Task: estimate the r2SCAN+SOC result for the (100) surface of TiWO4 (I-4m2) (5.8 Å film).
Answer: work function 4.5 eV

Q: What does DFT (PBEsol) give for a neutral lithium monovacancy (6-fold site) in alpha-Li₃N (32-atom cell)?
A: The mean outward shift of the defect site's first shell of neighbours is -0.211 Å and the largest shift of a host atom is 0.537 Å.

Q: What does vdW-DF2 give for an atomically thin sheet of TaS₂ (R3̄m) (2 layers)?
A: The density of states within about 0.2 eV of the Fermi level is 0.518 states/eV per atom.

Q: What does DFT (PBE) give for the (110) facet of BaMg₂N₂ (P2/m) (8.0 Å film)?
A: The density of states within about 0.2 eV of the Fermi level is 0.187 states/eV per atom.

Q: What does WC give for Li₃Ga₂AlO₆ (C2/m)?
A: The volume is 9 Å³/atom.

Task: estimate the r2SCAN meta-GGA result for Lu₃GaO₆ (R3̄).
Answer: elastic constant C33 226.8 GPa, elastic constant C44 68.81 GPa, highest zone-centre vibration of the computed cell 649.4 cm⁻¹, Poisson's ratio (Hill average) 0.316, longitudinal speed of sound in a polycrystal 5.482 km/s and transverse speed of sound in a polycrystal 2.845 km/s

Q: What does DFT-LDA give for the (11-20) surface of TiSiC2 (P3m1) (9.7 Å film)?
A: The electron affinity is 3.7 eV.

Q: What does SevenNet-0+D3(BJ) (machine-learned potential) give for the (110) surface of ZrTiO4 (C2/m) (10.9 Å film)?
A: The surface energy is 0.8 J/m2.